Calculated properties

1. cubic molybdenum (Im-3m), Cl interstitial migration: r2SCAN (remark: not checked against measurements) migration barrier for diffusion in three dimensions (without zero-point energy) 0.14 eV, migration barrier for diffusion in three dimensions (with zero-point energy) 0.12 eV